Computed values

According to DFT-HSE06, Sc4PdNi2Cu (R-3m) has an elastic stiffness c33 of 170.4 GPa, an elastic stiffness c44 of 51.58 GPa, a Poisson's ratio ν_H in the Hill approximation of 0.308, a longitudinal wave speed c_L in a polycrystal of 5.434 km s⁻¹, a S-wave velocity of the polycrystalline material of 2.865 km s⁻¹ and a Debye temperature from elastic wave velocities of 373.2 K.